1. CuPt2Fe (space group I4/mmm): the RPA on a reaction (on r2SCAN's orbitals) energy released on reaction with solid S (RPA) 0.59 eV per S atom
2. Mo6TiS8 (space group R-3): PBEsol formation energy -0.81 eV atom⁻¹
3. Ag2LaBa2 (space group Cmmm): r2SCAN calculated density 5.64 g/cc, energy relative to competing phases 52 meV atom⁻¹, cohesion energy 2.91 eV atom⁻¹, total density of states (TDOS) at EF 0.98 per eV per atom
4. MoTa2C2 (space group I4/mmm): r2SCAN formation energy -0.55 eV atom⁻¹